DFT results

orthorhombic ordered Ge0.5Si0.5O2 (Cmmm, No. 65), +1% uniaxial strain along [100] by rigid-ion Morse (force field) => energy relative to the unstrained cell 0.926 meV/atom, uniaxial stress, positive in tension 3.302 GPa
Ca5Ge3H (I4/mcm), +4.5% shear strain between [100] and [001] by PBE+D3(BJ) => energy relative to the unstrained cell 5.010 meV/atom, shear stress 1.572 GPa
monoclinic Pb2Se4Si (P21/c, No. 14), +1.5% biaxial strain in the (001) plane, other dimensions held by DFT (PBEsol) => energy relative to the unstrained cell 1.221 meV/atom, mean in-plane stress, positive in tension 0.506 GPa
Rb4TiPtBr12 (P-3m1), -0.8% biaxial strain in the (0001) plane by CHGNet 0.3.0+D3(BJ) (machine-learned potential) => energy relative to the unstrained cell 0.334 meV/atom, mean in-plane stress, positive in tension -0.234 GPa